With r²SCAN+U, we obtain for orthorhombic VO2 (Pbca, orthorhombic) (temperature: 600 K) (remark: These force constants put the top of the spectrum at 813 cm⁻¹, where frozen waves give 856, so the fit is doubtful) a phononic part of the thermal conductivity for heat flow along the crystallographic a axis of 6.3 W m-1 K-1, a κ_L,b of 5.8 W m-1 K-1 and a lattice thermal conductivity κ_l in the c direction of 6.7 W m-1 K-1.

With r²SCAN+U, we obtain for monoclinic Zn2MnO3 (Cc, monoclinic) (temperature: 300 K) a lattice heat conductivity of 26 W m-1 K-1, a lattice thermal conductivity κ_l in the absence of isotopic disorder of 27 W m-1 K-1, a κ_lat (grain size 100 nm) of 14 W m-1 K-1, a phonon thermal diffusivity of 9.6 mm²/s, a heat capacity at constant volume (C_v) of 2.72 MJ/(m³ K) and an anharmonic linewidth/frequency (heat-capacity-weighted, %) of 0.84.

With r²SCAN, we obtain for GaAlO2 (R-3m) (at 600 K) (remark: These force constants put the top of the spectrum at 736 cm⁻¹, where frozen waves give 822, so the fit is doubtful) a lattice heat conductivity of 16 W m-1 K-1, a lattice thermal conductivity κ_l in the absence of isotopic disorder of 16 W m-1 K-1, a κ_lat (grain size 100 nm) of 12 W m-1 K-1, a phonon thermal diffusivity of 4.5 mm²/s, a heat capacity at constant volume (C_v) of 3.66 MJ/(m³ K) and an anharmonic linewidth/frequency (heat-capacity-weighted, %) of 2.7.

Calculations on tetragonal NdSF (P4/nmm, tetragonal) (temperature: 300 K) with r²SCAN yield a lattice heat conductivity of 5.6 W m-1 K-1, a lattice thermal conductivity κ_l in the absence of isotopic disorder of 5.6 W m-1 K-1, a κ_lat (grain size 100 nm) of 3.9 W m-1 K-1, a phonon thermal diffusivity of 2.7 mm²/s, a heat capacity at constant volume (C_v) of 2.09 MJ/(m³ K) and an anharmonic linewidth/frequency (heat-capacity-weighted, %) of 2.0.

Calculations on monoclinic BaCu(TeO3)2 (C2/c, monoclinic) (temperature: 600 K) with r²SCAN yield a phononic part of the thermal conductivity for heat flow along the crystallographic a axis of 0.75 W m-1 K-1, a κ_L,b of 1.3 W m-1 K-1 and a lattice thermal conductivity κ_l in the c direction of 1.1 W m-1 K-1.

With r²SCAN, we obtain for orthorhombic Sm4O4Se3 (Amm2, orthorhombic) (temperature: 300 K) a phononic part of the thermal conductivity for heat flow along the crystallographic a axis of 5.5 W m-1 K-1, a κ_L,b of 6.9 W m-1 K-1 and a lattice thermal conductivity κ_l in the c direction of 2.8 W m-1 K-1.

Calculations on orthorhombic AgInZrS4 (Imma, orthorhombic) (temperature: 300 K) with r²SCAN yield a phononic part of the thermal conductivity for heat flow along the crystallographic a axis of 1.6 W m-1 K-1, a κ_L,b of 1.1 W m-1 K-1 and a lattice thermal conductivity κ_l in the c direction of 1.2 W m-1 K-1.

With r²SCAN, we obtain for orthorhombic AgScZrS4 (Imma, orthorhombic) (temperature: 300 K) a lattice heat conductivity of 2.3 W m-1 K-1, a lattice thermal conductivity κ_l in the absence of isotopic disorder of 2.3 W m-1 K-1, a κ_lat (grain size 100 nm) of 1.6 W m-1 K-1, a phonon thermal diffusivity of 1.3 mm²/s, a heat capacity at constant volume (C_v) of 1.71 MJ/(m³ K) and an anharmonic linewidth/frequency (heat-capacity-weighted, %) of 2.8.

With r²SCAN, we obtain for tetragonal ZnAl2GeN4 (I-42m, tetragonal) (temperature: 300 K) a phononic part of the thermal conductivity for heat flow along the crystallographic a axis of 82 W m-1 K-1, a κ_L,b of 82 W m-1 K-1 and a lattice thermal conductivity κ_l in the c direction of 74 W m-1 K-1.

Calculations on FeRh2Se4 (C2/m) (at 600 K) with r²SCAN yield a phononic part of the thermal conductivity for heat flow along the crystallographic a axis of 0.91 W m-1 K-1, a κ_L,b of 2.0 W m-1 K-1 and a lattice thermal conductivity κ_l in the c direction of 1.7 W m-1 K-1.

Calculations on orthorhombic Sr2MnZrS5 (Cmc21, orthorhombic) (temperature: 300 K) with r²SCAN yield a phononic part of the thermal conductivity for heat flow along the crystallographic a axis of 2.5 W m-1 K-1, a κ_L,b of 0.99 W m-1 K-1 and a lattice thermal conductivity κ_l in the c direction of 0.89 W m-1 K-1.

Calculations on orthorhombic YCoO3 (temperature: 300 K) with r²SCAN+U yield a lattice heat conductivity of 11 W m-1 K-1, a lattice thermal conductivity κ_l in the absence of isotopic disorder of 11 W m-1 K-1, a κ_lat (grain size 100 nm) of 6.7 W m-1 K-1, a phonon thermal diffusivity of 3.6 mm²/s, a heat capacity at constant volume (C_v) of 3.01 MJ/(m³ K) and an anharmonic linewidth/frequency (heat-capacity-weighted, %) of 1.2.

Calculations on Ba2Bi2O2S3 (C2/m) (at 300 K) with r²SCAN+rVV10 yield a lattice heat conductivity of 1.9 W m-1 K-1, a lattice thermal conductivity κ_l in the absence of isotopic disorder of 1.9 W m-1 K-1, a κ_lat (grain size 100 nm) of 1.5 W m-1 K-1, a phonon thermal diffusivity of 1.2 mm²/s, a heat capacity at constant volume (C_v) of 1.56 MJ/(m³ K) and an anharmonic linewidth/frequency (heat-capacity-weighted, %) of 3.7.

With r²SCAN, we obtain for monoclinic ErBO3 (C2/c, monoclinic) (temperature: 600 K) a lattice heat conductivity of 3.1 W m-1 K-1, a lattice thermal conductivity κ_l in the absence of isotopic disorder of 3.1 W m-1 K-1, a κ_lat (grain size 100 nm) of 2.3 W m-1 K-1, a phonon thermal diffusivity of 0.92 mm²/s, a heat capacity at constant volume (C_v) of 3.36 MJ/(m³ K) and an anharmonic linewidth/frequency (heat-capacity-weighted, %) of 4.4.

With r²SCAN+U, we obtain for trigonal ZnMnF6 (P-31c, trigonal) (temperature: 300 K) a phononic part of the thermal conductivity for heat flow along the crystallographic a axis of 4.4 W m-1 K-1, a κ_L,b of 4.4 W m-1 K-1 and a lattice thermal conductivity κ_l in the c direction of 5.9 W m-1 K-1.

With r²SCAN, we obtain for cubic CuCo4GaSe8 (F-43m, cubic) (temperature: 300 K) a lattice heat conductivity of 11 W m-1 K-1, a lattice thermal conductivity κ_l in the absence of isotopic disorder of 12 W m-1 K-1, a κ_lat (grain size 100 nm) of 5.5 W m-1 K-1, a phonon thermal diffusivity of 5.5 mm²/s, a heat capacity at constant volume (C_v) of 2.09 MJ/(m³ K) and an anharmonic linewidth/frequency (heat-capacity-weighted, %) of 0.64.

With r²SCAN, we obtain for orthorhombic Cr2NiB2 (Immm, orthorhombic) (temperature: 600 K) a lattice heat conductivity of 14 W m-1 K-1, a lattice thermal conductivity κ_l in the absence of isotopic disorder of 14 W m-1 K-1, a κ_lat (grain size 100 nm) of 10 W m-1 K-1, a phonon thermal diffusivity of 3.3 mm²/s, a heat capacity at constant volume (C_v) of 4.19 MJ/(m³ K) and an anharmonic linewidth/frequency (heat-capacity-weighted, %) of 1.6.

Calculations on tetragonal Ba2ZnSe2F2 (P-4m2, tetragonal) (temperature: 300 K) with r²SCAN yield a phononic part of the thermal conductivity for heat flow along the crystallographic a axis of 4.1 W m-1 K-1, a κ_L,b of 4.1 W m-1 K-1 and a lattice thermal conductivity κ_l in the c direction of 2.4 W m-1 K-1.

Calculations on rhombohedral MgIn2Se4 (R-3m, rhombohedral) (temperature: 600 K) with r²SCAN+rVV10 yield a phononic part of the thermal conductivity for heat flow along the crystallographic a axis of 3.9 W m-1 K-1, a κ_L,b of 3.9 W m-1 K-1 and a lattice thermal conductivity κ_l in the c direction of 0.74 W m-1 K-1.

Calculations on SrCaCu2F8 (I-4) (at 300 K) with r²SCAN yield a lattice heat conductivity of 1.9 W m-1 K-1, a lattice thermal conductivity κ_l in the absence of isotopic disorder of 1.9 W m-1 K-1, a κ_lat (grain size 100 nm) of 1.7 W m-1 K-1, a phonon thermal diffusivity of 0.70 mm²/s, a heat capacity at constant volume (C_v) of 2.68 MJ/(m³ K) and an anharmonic linewidth/frequency (heat-capacity-weighted, %) of 6.8.

Calculations on rhombohedral Ni2ScTaO6 (R3, rhombohedral) (temperature: 600 K) with r²SCAN+U yield a phononic part of the thermal conductivity for heat flow along the crystallographic a axis of 4.5 W m-1 K-1, a κ_L,b of 4.5 W m-1 K-1 and a lattice thermal conductivity κ_l in the c direction of 4.4 W m-1 K-1.

With r²SCAN+rVV10, we obtain for cubic Sm3Au3Bi4 (I-43d, cubic) (temperature: 600 K) a lattice heat conductivity of 0.73 W m-1 K-1, a lattice thermal conductivity κ_l in the absence of isotopic disorder of 0.76 W m-1 K-1, a κ_lat (grain size 100 nm) of 0.58 W m-1 K-1, a phonon thermal diffusivity of 0.46 mm²/s, a heat capacity at constant volume (C_v) of 1.58 MJ/(m³ K) and an anharmonic linewidth/frequency (heat-capacity-weighted, %) of 3.5.

With r²SCAN+U, we obtain for orthorhombic SrCaCrF7 (Pnma, orthorhombic) (temperature: 300 K) a lattice heat conductivity of 1.4 W m-1 K-1, a lattice thermal conductivity κ_l in the absence of isotopic disorder of 1.4 W m-1 K-1, a κ_lat (grain size 100 nm) of 1.3 W m-1 K-1, a phonon thermal diffusivity of 0.56 mm²/s, a heat capacity at constant volume (C_v) of 2.47 MJ/(m³ K) and an anharmonic linewidth/frequency (heat-capacity-weighted, %) of 4.9.

With r²SCAN+U, we obtain for monoclinic Ca2CrSbO6 (P21/m, monoclinic) (temperature: 300 K) a lattice heat conductivity of 7.0 W m-1 K-1, a lattice thermal conductivity κ_l in the absence of isotopic disorder of 7.0 W m-1 K-1, a κ_lat (grain size 100 nm) of 4.8 W m-1 K-1, a phonon thermal diffusivity of 2.5 mm²/s, a heat capacity at constant volume (C_v) of 2.77 MJ/(m³ K) and an anharmonic linewidth/frequency (heat-capacity-weighted, %) of 1.6.

Calculations on tetragonal Ba3FeSbO7 (I4mm, tetragonal) (temperature: 300 K) with r²SCAN+U yield a lattice heat conductivity of 5.2 W m-1 K-1, a lattice thermal conductivity κ_l in the absence of isotopic disorder of 5.2 W m-1 K-1, a κ_lat (grain size 100 nm) of 3.5 W m-1 K-1, a phonon thermal diffusivity of 2.3 mm²/s, a heat capacity at constant volume (C_v) of 2.29 MJ/(m³ K) and an anharmonic linewidth/frequency (heat-capacity-weighted, %) of 2.5.

Calculations on Ga2AlVO6 (C2/c) (at 300 K) with r²SCAN+U yield a lattice heat conductivity of 23 W m-1 K-1, a lattice thermal conductivity κ_l in the absence of isotopic disorder of 24 W m-1 K-1, a κ_lat (grain size 100 nm) of 10 W m-1 K-1, a phonon thermal diffusivity of 8.3 mm²/s, a heat capacity at constant volume (C_v) of 2.84 MJ/(m³ K) and an anharmonic linewidth/frequency (heat-capacity-weighted, %) of 0.74.

Calculations on orthorhombic LaMg2VN4 (Pmn21, orthorhombic) (temperature: 300 K) with r²SCAN yield a lattice heat conductivity of 7.3 W m-1 K-1, a lattice thermal conductivity κ_l in the absence of isotopic disorder of 7.4 W m-1 K-1, a κ_lat (grain size 100 nm) of 4.3 W m-1 K-1, a phonon thermal diffusivity of 3.4 mm²/s, a heat capacity at constant volume (C_v) of 2.18 MJ/(m³ K) and an anharmonic linewidth/frequency (heat-capacity-weighted, %) of 1.3.

Calculations on hexagonal Al7C3N3 (P63mc, hexagonal) (temperature: 600 K) with r²SCAN yield a lattice heat conductivity of 17 W m-1 K-1, a lattice thermal conductivity κ_l in the absence of isotopic disorder of 17 W m-1 K-1, a κ_lat (grain size 100 nm) of 13 W m-1 K-1, a phonon thermal diffusivity of 5.2 mm²/s, a heat capacity at constant volume (C_v) of 3.29 MJ/(m³ K) and an anharmonic linewidth/frequency (heat-capacity-weighted, %) of 1.5.

With r²SCAN, we obtain for Ca2MnGaS5 (Cmc21) (at 300 K) a phononic part of the thermal conductivity for heat flow along the crystallographic a axis of 4.6 W m-1 K-1, a κ_L,b of 1.2 W m-1 K-1 and a lattice thermal conductivity κ_l in the c direction of 1.5 W m-1 K-1.

With r²SCAN+U, we obtain for triclinic BaCrP2O7 (P-1, triclinic) (temperature: 300 K) a phononic part of the thermal conductivity for heat flow along the crystallographic a axis of 3.5 W m-1 K-1, a κ_L,b of 1.1 W m-1 K-1 and a lattice thermal conductivity κ_l in the c direction of 1.8 W m-1 K-1.

Calculations on triclinic Ba3Ge2B6O16 (P-1, triclinic) (temperature: 300 K) with r²SCAN yield a phononic part of the thermal conductivity for heat flow along the crystallographic a axis of 2.3 W m-1 K-1, a κ_L,b of 1.2 W m-1 K-1 and a lattice thermal conductivity κ_l in the c direction of 2.2 W m-1 K-1.

Calculations on tetragonal Ta2Co2GaSb (I-42d, tetragonal) (temperature: 600 K) with r²SCAN yield a phononic part of the thermal conductivity for heat flow along the crystallographic a axis of 8.0 W m-1 K-1, a κ_L,b of 8.0 W m-1 K-1 and a lattice thermal conductivity κ_l in the c direction of 7.1 W m-1 K-1.